compound, symmetry, case, experimental value, functional, remark, result
SnPbTeSe, No. 160, -, -, HSE06+D3, -, net magnetization 0.00 μ_B/atom
Y2CaGe4O12, No. 67, -, -, r2SCAN, -, bulk modulus 124 GPa
ZrMoO4, P2/c, -, -, r2SCAN+rVV10, -, bulk modulus 210 GPa
Pt2Sr, No. 227, -, -, r2SCAN, -, enthalpy of formation -0.95 eV atom⁻¹
Cs2ZnSnTe4, I-42m, -, -, an optimally tuned hybrid with spin-orbit coupling, -, calculated band-gap energy 1.84 eV
Sn2Co6B, No. 225, -, -, r2SCAN, -, net magnetization 0.00 μ_B/atom
TiNa2TeO6, No. 146, -, -, HSE06, -, calculated minimum direct band gap 4.51 eV
HfGe, No. 62, dilute Ga impurity, -, r2SCAN, -, solution enthalpy ΔH_sol of gallium -0.17 eV; ΔH_sol(Ga) at saturation 0.13 eV; Ga-induced volume change per dopant atom 0.0 Å³
ZnLiI3, No. 36, -, -, HSE06+D3, -, calculated band-gap energy 4.02 eV
PbHfS3, Pnma, -, "density = 6.84 g/cm³ (orthorhombic, X-ray density)", HSE06+D3, -, calculated minimum direct band gap 1.82 eV; bandgap calculated with spin–orbit coupling (SOC) 1.62 eV; density ρ 7.15 g cm⁻³; E_compound − E_competing phases -23 meV per atom
ZrY8N6, No. 148, -, -, r2SCAN+rVV10, -, bulk modulus 111 GPa
Zn8Ta7O28As, No. 8, -, -, r2SCANh, -, net magnetization 0.00 μ_B/atom
YZrGa, I4/mmm, (001) surface, -, r2SCAN, -, surface energy 0.87 J/m^2
AlCu2BO4, No. 82, -, -, r2SCAN, -, calculated band-gap energy 0.52 eV
SrMg(CO3)2, R-3, -, -, r2SCAN, -, average volume per atom 11.5 Å3/atom
Ti8CN2, C2/m, dilute S solute, -, r2SCAN, -, solution enthalpy ΔH_sol of sulfur -2.85 eV; ΔH_sol(S) at saturation 0.83 eV; S-induced volume change per dopant atom 12.0 Å³
2H-barium nickelate, No. 194, (10-10) facet, -, r2SCAN+U+rVV10, -, CBM depth below vacuum (semi-local functional) 2.45 eV; depth of the valence band maximum below the vacuum level in semilocal DFT 4.40 eV
Ta2LiN3, No. 71, -, -, r2SCAN, -, average volume per atom 9.9 Å3/atom
ordered Ga2Sn0.125Ge0.875S, No. 82, (001) facet, -, r2SCAN, -, surface energy 0.82 J/m^2
Cu16Ni47Ca, No. 139, -, -, r2SCAN, -, shear modulus of elasticity 79 GPa; Young modulus 210 GPa
MoZn5, Cmmm, -, -, r2SCAN, -, average volume per atom 14.0 Å3/atom
Cr3Zn4P8O28Te, No. 1, -, -, r2SCAN+U, the magnetic order is undecided, largest local moment 3.07 μB; saturation magnetic polarisation Js 0.09 T; E(lowest non-FM order) − E(FM) 0.0 meV per magnetic atom
Ga4CdSb4S, No. 160, Cd_i center, -, "r2SCAN+rVV10, against HSE06's band edges", -, donor energy level below the bottom of the conduction band 0.28 eV; depth of the defect's deepest level from the nearer band edge 0.28 eV
SnGaInTe, No. 9, -, -, r2SCAN+rVV10, -, bulk modulus 42 GPa